Task: estimate the r2SCAN result for MgSc2GeO6 (R3) (remark: doubtful).
Answer: hole effective mass mh* harmonically averaged over directions 2.321 m0

Q: What does LAK give for AuC2N3 (Cmcm) (remark: doubtful)?
A: The hole effective mass mh* harmonically averaged over directions is 0.803 m0.

Q: What does GLLB-SC give for Ba3SnTe4 (Pmm2)?
A: The hole effective mass mh* harmonically averaged over directions is 0.592 m0.

Task: estimate the mBJ result for CsIO3 (R3m).
Answer: hole effective mass mh* harmonically averaged over directions 1.201 m0

Task: estimate the PBEsol result for ZnAlInS2Te2 (C2).
Answer: hole effective mass mh* harmonically averaged over directions 0.291 m0

Task: estimate the rev-vdW-DF2 result for ZrMo2O8 (P-3m1) (at 1.5 GPa).
Answer: hole effective mass mh* harmonically averaged over directions 2.476 m0

Q: What does LDA give for Na2LiPSe4 (I-4)?
A: The hole effective mass mh* harmonically averaged over directions is 0.797 m0.

Task: estimate the r2SCAN result for Mg2Zn3SeSTe3 (C2221).
Answer: hole effective mass mh* harmonically averaged over directions 0.375 m0

Task: estimate the mBJ result for Pb2ScBiO6 (R-3) (+0.75% uniaxial strain along [0001]).
Answer: hole effective mass mh* harmonically averaged over directions 1.379 m0

Task: estimate the HSE06+D3(BJ) result for C26H10N4O4 (P-1) (remark: doubtful).
Answer: hole effective mass mh* harmonically averaged over directions 0.842 m0

Q: What does HSE06 give for Li2BaSiO4 (I-42m) (+2% biaxial strain in the (100) plane) (remark: doubtful)?
A: The hole effective mass mh* harmonically averaged over directions is 1.229 m0.

Q: What does r2SCAN+D4 give for C4H6O2 (P21/c) (at 3 GPa)?
A: The hole effective mass mh* harmonically averaged over directions is 3.358 m0.

Q: What does PBEsol give for PbZn4S2Te3 (Cm)?
A: The hole effective mass mh* harmonically averaged over directions is 0.954 m0.

Task: estimate the SCAN result for Ga3Al3Sb2PAs3 (Cm) (+3% uniaxial strain along [100]).
Answer: hole effective mass mh* harmonically averaged over directions 0.161 m0

Task: estimate the r2SCAN result for Sc4In3N7 (I4mm).
Answer: hole effective mass mh* harmonically averaged over directions 0.721 m0

Q: What does MS-PBEl give for C2N2S3 (Pnma) (on the lattice of C2N2Se3) (remark: doubtful)?
A: The hole effective mass mh* harmonically averaged over directions is 2.508 m0.

Task: estimate the r2SCAN+D3(BJ) result for KTaI6 (C2/m).
Answer: hole effective mass mh* harmonically averaged over directions 1.309 m0

Q: What does SG4 give for C2H3AgClN (P21/m) (at 4.5 GPa)?
A: The hole effective mass mh* harmonically averaged over directions is 1.900 m0.

Task: estimate the TASK result for ZnAlSbS (R3m).
Answer: hole effective mass mh* harmonically averaged over directions 0.263 m0

Task: estimate the PBEsol result for Pb3SnMgTe5 (R3m) (-2% uniaxial strain along [11-20]) (remark: doubtful: the gap is so narrow that the bands may be inverted).
Answer: hole effective mass mh* harmonically averaged over directions 0.113 m0

Q: What does LDA give for Si2H2Cl4 (P21/c) (remark: doubtful)?
A: The hole effective mass mh* harmonically averaged over directions is 2.158 m0.

Task: estimate the LDA result for BiSe2 (C2/m).
Answer: hole effective mass mh* harmonically averaged over directions 0.205 m0

Q: What does r2SCAN give for Rb2MgF2I2 (I4/mmm)?
A: The hole effective mass mh* harmonically averaged over directions is 1.002 m0, the isotropic shear modulus μ (Hill approximation) is 9.30 GPa, the aggregate Young's modulus Y (VRH) is 24.12 GPa, the elastic tensor component C11 is 36.06 GPa and the elastic tensor component C12 is 34.06 GPa.

Task: estimate the LDA result for TaCoSi (F-43m).
Answer: hole effective mass mh* harmonically averaged over directions 0.645 m0, isotropic shear modulus μ (Hill approximation) 125.4 GPa, aggregate Young's modulus Y (VRH) 318.4 GPa, relative energy vs. the Pnma polymorph 72.63 meV atom⁻¹ and Poisson's ratio (Hill) 0.270